Simulation summary

Q: What does r2SCAN+rVV10 give for a palladium adatom on platinum (111) (remark: the program warned about an electronic state)?
A: The shortest distance to an Pt atom at the transition state of the lowest-barrier hop is 2.52 angstrom, the saddle-point height over the outermost atom of the clean surface, lowest-energy hopping path is 1.96 angstrom, the Bader charge in the transition state (TS) of the easiest hop is 0.16 e and the adatom spin moment magnitude (Hirshfeld) at the lowest-barrier hopping saddle point is 0.00 μ_B.